Crystal & Theory & Shift in 2p binding energy of the Si atom on the left [eV] & Shift in 2p binding energy of the Si atom on the right [eV] \\
\hline
H$_2$N–Si(μ-CH$_2$)Si–CH$_3$ dimer & Quantum ESPRESSO (PBE, equivalent core) & 0.76 & 0.63 \\